Simulation summary

Σ5 (210)[001] symmetric tilt boundary in fcc Cu containing interstitial C, 0.14 nm² of boundary per C atom, tensile test along the boundary normal at T = 0 K, in-plane lattice constants held fixed, 30-site bicrystal, shortest in-plane dimension 3.6 Å, boundary separation 12 Å / DFT-r2SCAN (remark: not checked against measurements; usually a few % past an instability) / ideal tensile strength (the highest normal stress): 20.7 GPa